| crystal | symmetry | system | functional | remark | result |
|---|---|---|---|---|---|
| additional N atom in a-Ru72B28 | - | mean over cells, at the highest saddle of the easiest endless path | r²SCAN | a learned potential made the glass | d_min(N–host) 1.78 Å; coordination number of N 5.3 |
| wurtzite AlN | P6_3mc | Zn on the Al site (Zn_Al), charge 0, spin 1/2, about C3v symmetry, nucleus: Zn with 4 N at 1.97 to 2.23 Å, part of the defect, 2.23 Å from the atom with the most spin | HSE06 | the isotropic part lacks core polarization | a_iso(⁶⁷Zn) -49.7 MHz; b(⁶⁷Zn) (hyperfine convention A∥ = a + 2b) 8.65 MHz |
| reactant complex of the gas-phase ligand exchange Ru(acac)2(CO)2 + BH3 → RuH(acac)(CO)2 + BH2OC(CH3)(CHC(CH3)(O)) | - | singlet; acac: acetylacetonate | ωB97X-D3(BJ) | - | Ru–O distance (bond broken in the reaction) 2.06 Å; MBO of the Ru–O bond that breaks in the reaction 0.69; B–H distance (bond broken in the reaction) 1.21 Å; MBO of the B–H bond that breaks in the reaction 0.98; Ru-H internuclear distance for the bond formed in going from reactants to products 3.06 Å; Ru-H MBO (bond formed on reaction) 0.00 |
| SiH2Cl on Si-terminated tetragonal MoSi2(112) with 8.1 preadsorbed Cl atoms per nm² | - | 1.24 nm² cell | optB88-vdW//rev-vdW-DF2 | the same calculation in rev-vdW-DF2 missed its lab check on clean surfaces; the surface itself rearranges; the layer rearranges into a higher form than its reference, and a lower one may exist; an adsorbed state may be short-lived; the layer has a lower arrangement that the search missed; may include a further rebuilding of the surface | change in adsorption energy relative to the clean surface (positive = weaker binding) 1.23 eV |
| monoclinic ZrO2 | P21/c | Al on Zr's site next to N on O's site, charge +1, spin 1/2, on the O site with 3 Zr at a mean 2.09 Å, about C1 symmetry, nucleus: N with 1 O at 1.39 Å, 1 Al at 1.93 Å and 1 Zr at 2.24 Å, part of the defect and with the most spin | PBEsol on HSE06 geometries | this charge is never the stable one | isotropic part of the nitrogen-14 hyperfine tensor 20.6 MHz; ¹⁴N dipolar HFCC A_dip (A∥ = A_iso + 2A_dip) 37.1 MHz; ¹⁴N NQCC -5.94 MHz; integrated spin magnetization in the atom's Voronoi volume 0.722 electrons |
| SiHI2 on Ni-terminated δ-Ni2Si(100) (b < a < c setting) with 13.4 Si nm⁻² preadsorbed | - | 1.05 nm² cell | rev-vdW-DF2 | the surface itself rearranges | net QTAIM charge on the adsorbate -0.14 e; ΔWF on adsorption -0.05 eV; ω_max of the adsorbate (harmonic) 2135 cm-1 |
| amorphous Ga-Zn mixed oxide with a molar Ga-to-Zn ratio of 5:1 | - | O atom (bonded to 2 Ga and 1 Zn; to 3 Ga without the defect; 3.48 Å from the defect) at an O vacancy (charge 0; the missing O was bonded to 3 Ga and 1 Zn; nearest metals Ga at 1.4 Å, Ga at 1.8 Å, Zn at 2.6 Å, Ga at 2.8 Å and Ga at 3.5 Å) | r²SCAN | not checked against measurements; a learned potential made the glass; includes a lasting rearrangement of the glass; with the core hole its sign may differ | initial-state contribution to the O 1s binding energy shift from the average over O atoms in the defect-free film -0.32 eV; ΔEB(O 1s, initial state) with respect to the same site in the defect-free cell -0.11 eV |
| Zr substituting for Al at the (211) twin boundary in θ-CuAl2 | - | one solute atom per 0.74 nm² | PBEsol | not checked against measurements | Rice-Wang strengthening energy per solute atom (positive = strengthening, negative = embrittling), solute in its most stable site on either fracture surface 0.41 eV |
| acid dissociation [Cd(HSO4)(H2O)5]⁺ ⇌ [Cd(SO4)(H2O)5] + H⁺ in water | - | ligand, in any protonation state: sulfate | DLPNO-CCSD(T)/CBS//B3LYP-D4 plus ωB97M-V/SMD solvation with no outer waters and a literature proton hydration energy | the same calculation in ωB97M-V/SMD missed its lab check; the method's mean absolute error on like measurements is 4.4 log units | pK_a at 25 °C -0.8 |
| amorphous Si52N56H16 (a model of Si-rich SiN:H at 13 at.% H concentration) | - | reaction Si-Si + NH3 → Si-NH2 + H-Si of one molecule with one Si-Si bond, at one 2.37 Å bond picked as typical, with the attacked Si bonded to 2 N and 2 Si, and the leaving Si to 1 H, 2 N and 1 Si at angles of 100°, 114° and 119° to the bond | PBE0-D3(BJ) on r²SCAN+rVV10 geometries | the glass is a bond-switching model | calculated supercell bandgap at the Γ point prior to insertion of the molecule 4.08 eV; calculated supercell band gap at Γ with the unreacted molecule nearby 4.08 eV; calculated supercell band gap at Γ in the product state 4.42 eV |
| hydroxylated m-HfO2(-111) (2.3 terminal + 2.3 bridging OH nm⁻²) after 3.1 nm⁻² OH → Cl exchanges | - | one impact of a neutral 25 eV Ar atom, incident along the normal, aimed at a point 0.1 Å from the highest Hf atom, on a line that passes 1.87 Å from O at the top and 0.10 Å from Hf 1.0 Å below the top, slab at 0 K, depths below the host's highest atom, negative above it | r²SCAN molecular dynamics | the total energy wasn't well conserved; one trajectory, not a mean | ΔE_pot at 1.2 fs -0.02 eV; ΔE_pot at 7.1 fs 0.02 eV; ΔE_pot at 13 fs 0.28 eV; ΔE_pot at 18.9 fs 1.11 eV; ΔE_pot at 25 fs 4.34 eV; ΔE_pot at 32.8 fs 19.95 eV |
| amorphous Ga-Zn mixed oxide with a molar Ga-to-Zn ratio of 2:1 | - | O atom (neighbours Ga at 1.86 Å (which has 4 O), Ga at 1.88 Å (4 O), Zn at 1.95 Å (4 O); 2.94 Å from the defect) at an O vacancy (charge +2; the missing O was bonded to 2 Ga and 1 Zn; nearest metals Ga at 2.3 Å, Ga at 2.5 Å, Ga at 2.6 Å, Zn at 3.1 Å and Ga at 3.4 Å) | LAK on r²SCAN geometries | such values missed their lab check; a learned potential made the glass | ¹⁷O NMR quadrupolar coupling parameter C_Q 5.14 MHz; electric-field-gradient (EFG) asymmetry η 0.38 |
| α-cristobalite SiO2(101) with 4.9 single silanols per nm² | - | reaction O-H* + SnMe(NMe2)3 → O-SnMe(NMe2)2* + HNMe2 (first ligand exchange), 1.63 nm² cell | rev-vdW-DF2//r²SCAN+rVV10 | r2SCAN+rVV10 missed its lab check on barriers; a barrierless path may exist | ΔE‡ relative to the adsorbed reactants 0.08 eV; barrier height measured from the separated reactants -1.25 eV; transition-state energy relative to the adsorbed products 0.61 eV; overall Ea (max. rise from any state to a later state, incl. desorption) 0.52 eV |
| β-Si3N4 | - | Zn interstitial (Zn_i), neutral, 1e20 defects/cm³, averaged over directions | r²SCAN + T-matrix and Boltzmann transport | this method missed its lab check; this method makes the pure crystal's conductivity far too high; rough, as an atom is too loosely held to be harmonic | κL at 200 K 170 W/mK; κL at 400 K 88.8 W/mK; κL at 600 K 60.2 W/mK |
| 4H-SiC | - | Pd on the Si site (Pd_Si), 4H polytype, charge -1, spin 3/2, on the hexagonal site of Si, about C3v symmetry, nucleus: C with 4 Si at 1.87 to 1.89 Å, 4.77 Å from the atom with the most spin, mean of 6 alike | PBEsol on HSE06 geometries | - | ¹³C Fermi contact term a 5.39 MHz; anisotropic ¹³C HFC A_aniso (A∥ = A_iso + 2A_aniso) 1.24 MHz; integrated spin magnetization in the atom's Voronoi volume 0.033 electrons |
| Co at the Σ17 symmetric tilt GB in fcc Cu with boundary plane (410) and tilt axis [001] | - | substituting for Cu, 3.79 solute atoms per nm² | PBEsol + Landauer transport | the same calculation in r2SCAN missed its lab check on pure metals' clean boundaries; the functionals differ widely on the added resistance; what a magnetic solute adds depends strongly on the functional; may not be converged | spin-up RA product 0.301 fΩ m²; spin-down RA product 1.57 fΩ m² |
| the reaction CuH* → Cu* + H* on Al/Cu-terminated η2-CuAl(001) (axes b < c < a) | - | - | harmonic transition-state theory on RPBE//rev-vdW-DF2 | - | log10 of the forward rate coefficient in s⁻¹ at 200 °C 2.6; log10 of the forward rate coefficient in s⁻¹ at 300 °C 4.5; log10 of the forward rate coefficient in s⁻¹ at 400 °C 5.9; log10 of the reverse rate coefficient in s⁻¹ per surface site at 300 °C, for unit coverages of the reacting species 8.9 |
| amorphous In-Zn mixed oxide with a molar In-to-Zn ratio of 1:5 | - | O atom (bonded to 4 Zn at 1.93 to 2.04 Å), defect-free, quenched sample 5 | HSE06 on r²SCAN geometries | such values missed their lab check; a learned potential made the glass; the sign means little, as η is near 1 | ¹⁷O NMR quadrupolar coupling parameter C_Q -2.67 MHz |
| gas-phase dissociative electron attachment e⁻ + Pt(OH)(hfac) → Pt(OH)⁻ + hfac | - | hfac: hexafluoroacetylacetonato | PBE0-D3(BJ)//ωB97X-D3(BJ) | not checked against measurements | 0 K thermochemical threshold energy 1.85 eV |
| CH3CH2OH adsorbed on Ir(111) precovered with 1.9 hfac per nm² | - | 1.61 nm² cell, hfac: hexafluoroacetylacetonate | rev-vdW-DF2 | this method missed its lab check on clean surfaces; the clean surface's cell may differ in width | change in adsorption energy relative to the clean surface (positive = weaker binding) -0.31 eV |
| amorphous In-Zn mixed oxide with a molar In-to-Zn ratio of 5:1 | - | O atom (neighbours In at 2.09 Å (which has 5 O), In at 2.09 Å (6 O), In at 2.11 Å (6 O)), defect-free, quenched sample 6, 1 eV broadening, energy scale calibrated to ZnO's measured peak | LAK with a full core hole on r²SCAN geometries | such values missed their lab check; a learned potential made the glass | O K-edge absorption threshold (taken at a cross-section of 0.25 Mb) 531.48 eV; O K-edge absorption centroid position in the 528–548 eV window 538.44 eV; 1st peak energy in O K-XANES (of 3 peaks) 533.3 eV; photon energy of O K-edge absorption peak 2 of 3 537.1 eV; energy of the 3rd of 3 absorption maxima at the oxygen K edge 546.6 eV |
| amorphous In-Ga mixed oxide with a molar In-to-Ga ratio of 3:1 | - | O atom (bonded to 2 In and 1 Ga; 3.54 Å from the defect) at interstitial H (charge -1; as a hydroxyl; nearest metals Ga at 2.7 Å, Ga at 2.7 Å, In at 2.8 Å, In at 2.8 Å and Ga at 3.2 Å) | r²SCAN | not checked against measurements; a learned potential made the glass; metals trap two of the electrons, and in HSE06 such forms are almost never as stable as charge +1; includes a lasting rearrangement of the glass; without the cell's charged background, about 0.2 eV higher per unit of positive charge; with the core hole its sign may differ | initial-state contribution to the O 1s binding energy shift from the average over O atoms in the defect-free film -0.45 eV; ΔEB(O 1s, initial state) with respect to the same site in the defect-free cell 0.10 eV |
| Mo(110), with half a layer of O in threefold hollows (2×1) | - | one impact of a neutral 25 eV Ar atom, incident along the normal, on a line that passes 0.97 Å from Mo 0.1 Å below the top and 1.70 Å from Mo at the top, slab at 0 K | r²SCAN molecular dynamics | one trajectory, not a mean | max. Ar depth relative to the highest host atom (positive below, negative above) -0.88 Å; minimum projectile–Mo separation during the impact 1.64 Å; minimum projectile–O separation during the impact 2.50 Å; highest recoil energy among the slab's molybdenum atoms 7.89 eV; highest recoil energy among the slab's oxygen atoms 0.39 eV |
| amorphous In-Ga-Zn oxide (In:Ga:Zn = 3:2:1) | - | O atom (bonded to 1 In, 2 Ga and 1 Zn; 2.81 Å from the defect) at interstitial H (charge -1; as H on metal; nearest metals In at 1.8 Å, Zn at 2.1 Å, Ga at 2.7 Å, Zn at 3.1 Å and Ga at 3.5 Å) | r²SCAN | such values missed their lab check; a learned potential made the glass; usually not the lowest form at this charge | ¹⁷O NMR quadrupolar coupling parameter C_Q -2.99 MHz; electric-field-gradient (EFG) asymmetry η 0.69 |